When wurtzite Al$_{0.75}$Sc$_{0.25}$N containing 8.33 at.% gallium relative to total cations ((0001) film at -2% biaxial strain, one quasi-random Al32Sc12Ga4N48 cell, uniform polarization reversal through the layered hexagonal structure) is calculated with HSE06 on r2SCAN+rVV10 geometries, the theoretical electronic band gap (at the transition state) is 3.02 eV.

When Pt(MeCp)Me3 adsorbed on amorphous HfO2 with 6.7 OH per nm² (coverage 0.84 per nm², intact) is calculated with r2SCAN+rVV10 (remark: one small patch, and a learned potential made the glass), the minimum non-bonding separation of adsorbate H from surface Hf is 3.02 angstrom and the maximum change in Pt–C bond length upon adsorption is -0.034 angstrom.